DFT results

Task: estimate the CHGNet 0.3.0+D3(BJ) (machine-learned potential) result for WMoSe4 (space group P-6m2, hexagonal).
Answer: minimum optical phonon frequency ω_min at the Γ point (imaginary modes negative) 16.94 cm^-1